Crystal & Symmetry & Case & Functional & Calculated band gap [eV] \\
\hline
HfSn$_2$S$_2$Se$_4$ & Cm & uniaxial [010] strain of +2.4% & LC-ωPBE & 5.82 \\